Calculated properties

Sn2Au2Np in I4/mmm, no. 139 was studied in OFR2 (remark: not the ground state), where its magnetic moment equals 0.85 Bohr magnetons per atom.
WCaO4 in I4_1/a, no. 88 ((100) in-plane biaxial strain of +3%) was studied in LMBJ, where its effective mass of electrons equals 4.50 m_e.
Within PBEsol+DMFT, Al3Fe2 in P-3m1, no. 164 (fixed Fe2Ga3 cell) is found to have a highest long-lived on-site d-electron moment in the paramagnetic (PM) phase of 0.821 μB, a largest instantaneous d-shell moment m_inst of 1.854 μB and a QP mass enhancement of 1.993.
Within r2SCAN, Fe5ZrTi4 in P4/mmm, no. 123 (at a pressure of 6 GPa) is found to have a density of states N(E) averaged over approximately E_F ± 0.2 eV of 0.239 states/eV per atom, a Hill-averaged shear modulus G_H of 109.0 GPa, a Hill Young's modulus E_H of 280.6 GPa, a C11 of 422.1 GPa, a C12 of 100.2 GPa and a C13 of 125.8 GPa.